First-principles data

non-crystalline In–Ga–Zn oxide with [In]:[Ga]:[Zn] = 1:3:6, O atom (bonded to 1 Ga and 3 Zn; 2.01 Å from the defect) at an O vacancy (charge +2; the missing O was bonded to 1 Ga and 2 Zn; nearest metals Zn at 1.9 Å, Ga at 2.4 Å, Zn at 2.5 Å, Ga at 2.8 Å and Zn at 3.6 Å); DFT-r2SCAN (remark: not checked against measurements; a learned potential made the glass; without the cell's charged background, about 0.2 eV higher per unit of positive charge; with the core hole its sign may differ); initial-state O 1s binding-energy shift (relative to its element's mean in the defect-free film): 0.86 eV; initial-state O 1s binding-energy shift (relative to the same atom without the defect): 0.63 eV
antipolar orthorhombic (Pbca) Hf$_{0.5}$Zr$_{0.5}$O$_2$ doped with 6.25 cat.% Ge, +3% biaxial strain relative to the polar phase's (111) plane, lowest-energy orientation for this phase, one Hf$_{15}$Zr$_{15}$Ge$_2$O$_{64}$ SQS cell; r2SCAN+rVV10 (remark: not checked against measurements); shortest edge of the pseudocubic cell: 5.074 Å; middle edge of the pseudocubic cell: 5.106 Å; longest edge of the pseudocubic cell: 5.294 Å
4H-SiC(0001), with one OH on each top Si atom, Cl atom (in ClMoO2; bonded to Mo) of the adsorbed product of the step O-H* + MoO2Cl2 → O-MoO2Cl* + HCl, coverage 1.02 per nm²; r2SCAN+rVV10 (remark: an idealized termination; the product may have lower forms); bond length Cl-Mo: 2.34 Å; height above the adsorbate-free surface's top heavy atom: 2.5 Å
bare Ru(0001) slab, tetraisopropoxohafnium adsorbed on a full inhibitor layer of aniline (bound by aniline → C6H6N* + ½ H2; 1.9 per nm²), less one molecule per cell,, 1.57 nm² slab cell, gas phase at 10 Pa; transition-state theory on rev-vdW-DF2//r2SCAN+rVV10 (remark: not checked against measurements; with estimated vibrations); log10 of the equilibrium fractional coverage by the intact molecule, ignoring reactions (250 °C): 0.0
AlH(acac) adsorbed on the Al/Ni-terminated (110) surface of NiAl, acac: acetylacetonate; r2SCAN+rVV10//rev-vdW-DF2 (remark: the same calculation in rev-vdW-DF2 missed its lab check); formation energy (against Al(s), CH4(g), H2O(g) and H2(g)): 2.79 eV
a free-standing (101) film of 8 cation layers cut from polar orthorhombic (Pca21) ZrO2, polar axis c, with 3 HCl taken up on each face per 37 Å² cell; r2SCAN+rVV10 (remark: not checked against measurements; it may have no barrier to the lower form; sensitive to the arrangement of H; only metastable; the k-mesh can miss a band edge); electron affinity (from the bulk band edge, polarization's positive face): 4.24 eV; electron affinity (from the bulk band edge, polarization's negative face): 4.61 eV
intermetallic AuAl$_2$ in Fm-3m, interstitial carbon diffusion, at the highest-energy saddle point for 3D diffusion, C coordinated by 2 Al and 1 Au; DFT-r2SCAN (remark: rough, from a coarse k-mesh); relaxation volume: 9.9 Å³
GaN (gallium nitride), $\mathrm{Zn_{Ga}}$–$\mathrm{V_{N}}$ pair, charge +2, atom: Ga with 3 N at 1.87 Å, 2.3 Å from the defect; DFT-r2SCAN; Bader charge of Ga (ground state): 1.49 e; change in the Bader charge of Ga (from the perfect crystal): -0.12 e